First-principles data

We ran r2SCAN+D3(BJ)-ATM on ordered Sn0.25Ge0.75 [P-3m1] (remark: doubtful: it includes the strain energy of another functional's geometry) and found that its enthalpy of formation is 0.1 eV/atom.